Simulation summary

Compound & Symmetry & Functional & Result \\
\hline
monoclinic AgAsPbTe3 & P21/m, No. 11 & r²SCAN+rVV10 & number of electrons in occupied 4s states per As atom 1.9; barycentre of the filled part of the As 4s band referenced to the valence band edge Ev -10.57 eV; number of electrons in occupied 4p states per As atom 3.0; barycentre of the filled part of the As 4p band referenced to the valence band edge Ev -3.96 eV; number of electrons in occupied 5s states per Te atom 1.8; barycentre of the filled part of the Te 5s band referenced to the valence band edge Ev -10.86 eV \\
tetragonal BaGa2Se4 & I422, No. 97 & r²SCAN+rVV10 & number of electrons in occupied 5p states per Ba atom 6.0; barycentre of the filled part of the Ba 5p band referenced to the valence band edge Ev -12.20 eV; number of electrons in occupied 4s states per Ga atom 1.0; barycentre of the filled part of the Ga 4s band referenced to the valence band edge Ev -6.51 eV; number of electrons in occupied 4p states per Ga atom 1.7; number of electrons in occupied 4p states per Se atom 4.7 \\
orthorhombic Au4Sc3Sn4 & Immm, No. 71 & r²SCAN & number of electrons in occupied 3d states per Sc atom 1.8; occupied Sc 3d band centre relative to EF -1.93 eV; number of electrons in occupied 5d states per Au atom 9.6; occupied Au 5d band centre relative to EF -5.42 eV; number of electrons in occupied 5s states per Sn atom 1.5; occupied Sn 5s band centre relative to EF -8.18 eV \\
monoclinic As6FeIr & C2/m, No. 12 & r²SCAN & number of electrons in occupied 3d states per Fe atom 6.9; occupied Fe 3d band centre relative to EF -1.95 eV; number of electrons in occupied 5d states per Ir atom 7.9; occupied Ir 5d band centre relative to EF -3.23 eV; number of electrons in occupied 4s states per As atom 1.7; occupied As 4s band centre relative to EF -11.10 eV \\
tetragonal Bi3Rh4SnSr2 & P-4m2, No. 115 & r²SCAN & number of electrons in occupied 4d states per Rh atom 8.6; occupied Rh 4d band centre relative to EF -2.27 eV; number of electrons in occupied 5s states per Sn atom 1.5; occupied Sn 5s band centre relative to EF -7.68 eV; number of electrons in occupied 5p states per Sn atom 2.8; occupied Sn 5p band centre relative to EF -2.98 eV \\
Pd15CuBi4 & P4/mmm & r²SCAN & number of electrons in occupied 4d states per Pd atom 9.4; occupied Pd 4d band centre relative to EF -2.79 eV; number of electrons in occupied 3d states per Cu atom 9.8; occupied Cu 3d band centre relative to EF -1.90 eV; number of electrons in occupied 6s states per Bi atom 1.7; occupied Bi 6s band centre relative to EF -11.46 eV \\
orthorhombic Ca3CrN4 & Pbca, No. 61 & r²SCAN & number of electrons in occupied 3d states per Cr atom 4.2; barycentre of the filled part of the Cr 3d band referenced to the valence band edge Ev -3.28 eV; number of electrons in occupied 2p states per N atom 4.4; barycentre of the filled part of the N 2p band referenced to the valence band edge Ev -1.99 eV \\
monoclinic Ni6Rh2V & C2/m, No. 12 & r²SCAN & number of electrons in occupied 3d states per V atom 3.8; occupied V 3d band centre relative to EF -2.68 eV; number of electrons in occupied 3d states per Ni atom 8.8; occupied Ni 3d band centre relative to EF -2.19 eV; number of electrons in occupied 4d states per Rh atom 8.3; occupied Rh 4d band centre relative to EF -3.26 eV \\
tetragonal CoIrLaSn2 & P4/nmm, No. 129 & r²SCAN & number of electrons in occupied 5d states per Ir atom 8.1; occupied Ir 5d band centre relative to EF -2.67 eV; number of electrons in occupied 5s states per Sn atom 1.4; occupied Sn 5s band centre relative to EF -7.85 eV; number of electrons in occupied 5p states per Sn atom 2.8; occupied Sn 5p band centre relative to EF -3.17 eV \\
rhombohedral Ba3In2Pd7 & R-3m, No. 166 & r²SCAN & number of electrons in occupied 5p states per In atom 2.2; occupied In 5p band centre relative to EF -3.12 eV \\
monoclinic Au2Ga5Ti4 & P2/m, No. 10 & r²SCAN & number of electrons in occupied 3d states per Ti atom 2.9; occupied Ti 3d band centre relative to EF -1.62 eV; number of electrons in occupied 5d states per Au atom 9.5; occupied Au 5d band centre relative to EF -5.58 eV; number of electrons in occupied 4s states per Ga atom 1.1; occupied Ga 4s band centre relative to EF -6.72 eV \\
monoclinic Ca4CuPd2 & Cm, No. 8 & r²SCAN & number of electrons in occupied 4d states per Pd atom 9.7; occupied Pd 4d band centre relative to EF -2.93 eV; number of electrons in occupied 3d states per Cu atom 9.9; occupied Cu 3d band centre relative to EF -2.86 eV \\
triclinic Br5CuI & P-1, No. 2 & r²SCAN+rVV10 & number of electrons in occupied 3d states per Cu atom 9.5; barycentre of the filled part of the Cu 3d band referenced to the valence band edge Ev -2.42 eV; number of electrons in occupied 5p states per I atom 4.2; barycentre of the filled part of the I 5p band referenced to the valence band edge Ev -4.10 eV; number of electrons in occupied 4p states per Br atom 5.3; barycentre of the filled part of the Br 4p band referenced to the valence band edge Ev -2.18 eV \\
cubic F3In & Pm-3m, No. 221 & r²SCAN & number of electrons in occupied 5s states per In atom 0.4; barycentre of the filled part of the In 5s band referenced to the valence band edge Ev -4.10 eV; number of electrons in occupied 5p states per In atom 0.5; barycentre of the filled part of the In 5p band referenced to the valence band edge Ev -2.08 eV; number of electrons in occupied 2p states per F atom 5.7; barycentre of the filled part of the F 2p band referenced to the valence band edge Ev -1.00 eV \\
triclinic CaCl8Co2Cs & P-1, No. 2 & r²SCAN+U+rVV10 & number of electrons in occupied 5p states per Cs atom 6.0; barycentre of the filled part of the Cs 5p band referenced to the valence band edge Ev -6.20 eV; number of electrons in occupied 3d states per Co atom 7.1; barycentre of the filled part of the Co 3d band referenced to the valence band edge Ev -3.56 eV; number of electrons in occupied 3p states per Cl atom 5.6; barycentre of the filled part of the Cl 3p band referenced to the valence band edge Ev -1.82 eV \\
trigonal Au2MoPd2 & P-3m1, No. 164 & r²SCAN & number of electrons in occupied 4d states per Mo atom 5.1; occupied Mo 4d band centre relative to EF -2.71 eV; number of electrons in occupied 4d states per Pd atom 9.2; occupied Pd 4d band centre relative to EF -3.05 eV; number of electrons in occupied 5d states per Au atom 9.7; occupied Au 5d band centre relative to EF -4.30 eV \\
orthorhombic Ca2N2Sn3Sr5 & Cmmm, No. 65 & r²SCAN & number of electrons in occupied 5s states per Sn atom 1.7; occupied Sn 5s band centre relative to EF -6.87 eV; number of electrons in occupied 5p states per Sn atom 3.8; occupied Sn 5p band centre relative to EF -1.49 eV; number of electrons in occupied 2p states per N atom 4.9; occupied N 2p band centre relative to EF -1.72 eV \\
tetragonal ordered Hf0.5Ti0.5Ir3 & P4/mmm, No. 123 & r²SCAN & number of electrons in occupied 5d states per Hf atom 3.1; occupied Hf 5d band centre relative to EF -3.34 eV; number of electrons in occupied 3d states per Ti atom 2.8; occupied Ti 3d band centre relative to EF -2.56 eV; number of electrons in occupied 5d states per Ir atom 7.9; occupied Ir 5d band centre relative to EF -3.18 eV \\
tetragonal CrGaIr2 & P4/mmm, No. 123 & r²SCAN & number of electrons in occupied 5d states per Ir atom 8.0; occupied Ir 5d band centre relative to EF -3.28 eV; number of electrons in occupied 3d states per Cr atom 4.9; occupied Cr 3d band centre relative to EF -2.39 eV; number of electrons in occupied 4s states per Ga atom 1.0; occupied Ga 4s band centre relative to EF -8.20 eV \\
C14H14CoN8O2 & P21/c & r²SCAN+rVV10 & number of electrons in occupied 3d states per Co atom 7.3; barycentre of the filled part of the Co 3d band referenced to the valence band edge Ev -2.00 eV; number of electrons in occupied 2p states per C atom 2.5; barycentre of the filled part of the C 2p band referenced to the valence band edge Ev -5.84 eV; number of electrons in occupied 2p states per O atom 4.5; barycentre of the filled part of the O 2p band referenced to the valence band edge Ev -4.56 eV \\
tetragonal BPd2RuY & P4/mmm, No. 123 & r²SCAN & number of electrons in occupied 2p states per B atom 2.4; occupied B 2p band centre relative to EF -4.43 eV \\
Na2Ho2B2TeO10 & P21/c & r²SCAN & number of electrons in occupied 5p states per Te atom 1.3; barycentre of the filled part of the Te 5p band referenced to the valence band edge Ev -5.46 eV; number of electrons in occupied 2p states per O atom 5.0; barycentre of the filled part of the O 2p band referenced to the valence band edge Ev -2.29 eV \\
rhombohedral RuTi2V3 & R-3m, No. 166 & r²SCAN & number of electrons in occupied 3d states per Ti atom 2.8; occupied Ti 3d band centre relative to EF -1.03 eV; number of electrons in occupied 3d states per V atom 4.0; occupied V 3d band centre relative to EF -1.35 eV; number of electrons in occupied 4d states per Ru atom 7.3; occupied Ru 4d band centre relative to EF -2.97 eV \\
monoclinic Au3Br2ClCs6 & C2/m, No. 12 & r²SCAN+rVV10 & number of electrons in occupied 5p states per Cs atom 6.0; barycentre of the filled part of the Cs 5p band referenced to the valence band edge Ev -7.36 eV; number of electrons in occupied 5d states per Au atom 10; barycentre of the filled part of the Au 5d band referenced to the valence band edge Ev -1.11 eV; number of electrons in occupied 4p states per Br atom 5.8; barycentre of the filled part of the Br 4p band referenced to the valence band edge Ev -1.45 eV \\
monoclinic F8OPSb & P21/c, No. 14 & r²SCAN+rVV10 & number of electrons in occupied 2p states per O atom 5.0; barycentre of the filled part of the O 2p band referenced to the valence band edge Ev -2.33 eV; number of electrons in occupied 2p states per F atom 5.5; barycentre of the filled part of the F 2p band referenced to the valence band edge Ev -2.29 eV \\
TlBiI4 & C2/c & r²SCAN+rVV10 & number of electrons in occupied 6s states per Tl atom 2.0; barycentre of the filled part of the Tl 6s band referenced to the valence band edge Ev -4.08 eV; number of electrons in occupied 6p states per Tl atom 1.0; number of electrons in occupied 6s states per Bi atom 2.0; barycentre of the filled part of the Bi 6s band referenced to the valence band edge Ev -10.49 eV; number of electrons in occupied 6p states per Bi atom 2.3 \\
orthorhombic Br4CoPb & Cmcm, No. 63 & r²SCAN+U+rVV10 & number of electrons in occupied 6s states per Pb atom 2.0; barycentre of the filled part of the Pb 6s band referenced to the valence band edge Ev -6.73 eV; number of electrons in occupied 6p states per Pb atom 1.3; number of electrons in occupied 3d states per Co atom 7.3; barycentre of the filled part of the Co 3d band referenced to the valence band edge Ev -3.64 eV; number of electrons in occupied 4p states per Br atom 5.5 \\
Ca2AuZn & P21/m & r²SCAN & number of electrons in occupied 5d states per Au atom 9.8; occupied Au 5d band centre relative to EF -4.88 eV; number of electrons in occupied 3d states per Zn atom 10; occupied Zn 3d band centre relative to EF -7.55 eV \\
tetragonal CoRh6Ru & P4/mmm, No. 123 & r²SCAN & number of electrons in occupied 3d states per Co atom 7.6; occupied Co 3d band centre relative to EF -2.78 eV; number of electrons in occupied 4d states per Ru atom 7.1; occupied Ru 4d band centre relative to EF -3.18 eV; number of electrons in occupied 4d states per Rh atom 8.2; occupied Rh 4d band centre relative to EF -3.13 eV \\
rhombohedral AsBi3 & R3m, No. 160 & r²SCAN+rVV10 & number of electrons in occupied 6s states per Bi atom 1.9; occupied Bi 6s band centre relative to EF -10.88 eV; number of electrons in occupied 6p states per Bi atom 3.0; occupied Bi 6p band centre relative to EF -2.80 eV; number of electrons in occupied 4s states per As atom 1.8; occupied As 4s band centre relative to EF -10.66 eV \\
Na2Pa2USe6 & C2/m & r²SCAN+rVV10 & number of electrons in occupied 6d states per Pa atom 2.5; number of electrons in occupied 5f states per Pa atom 1.8; barycentre of the filled part of the Pa 5f band referenced to the valence band edge Ev -1.17 eV; number of electrons in occupied 6d states per U atom 2.2; number of electrons in occupied 5f states per U atom 3.1; barycentre of the filled part of the U 5f band referenced to the valence band edge Ev -0.82 eV \\
tetragonal As2K2MgYb & P-4m2, No. 115 & r²SCAN+rVV10 & number of electrons in occupied 3p states per K atom 6.0; barycentre of the filled part of the K 3p band referenced to the valence band edge Ev -15.98 eV; number of electrons in occupied 5d states per Yb atom 2.0; number of electrons in occupied 4f states per Yb atom 13.8; barycentre of the filled part of the Yb 4f band referenced to the valence band edge Ev -0.07 eV; number of electrons in occupied 4s states per As atom 1.6 \\